DFT results

formula	symmetry	case	functional	magnetic moment [μB/atom]
Sb1 Se4 V1	P$\bar{6}$m2, No. 187	(11$\bar{2}$0) plane strained biaxially by +1%	PBE+D3(BJ)	0.15
Cr2 Mg1 O4	Fd$\bar{3}$m, No. 227	fixed MgTi$_2$O$_4$ cell	DFT (PBEsol)	0.86
La1 Pb2 Ru3	P6/mmm, No. 191	-	RPBE	0.20
Ag1 F7 Fe1 Zr1	Cmcm, No. 63	-	DFT (r2SCAN)	0.40
Co3 La2	Cmce, No. 64	-	DFT (PBEsol)	0.43
Co1 In2 Ni1	P4/mmm, No. 123	(001) plane strained biaxially by -1.6%	DFT (PBEsol)	0.14
Fe1 Ni1 O5 Rb6	Cm, No. 8	-	DFT (r2SCAN)	0.15
Br2 Co1 O2 Ti1	-	two-dimensional structure	RPBE	0.50
B1 Co1 Fe1	Amm2, No. 38	under uniaxial strain of -1.5% in the [100] direction	DFT (PBE)	0.95
Al2 Fe1	Pmmm, No. 47	-	LDA (VWN)	0.00
Fe1 Mn1 Ni5 Pd1	Pmm2, No. 25	-	BLYP	1.19
Cr1 Ir1 O6 Sr2	P4/mmm, No. 123	-	DFT (r2SCAN)	0.00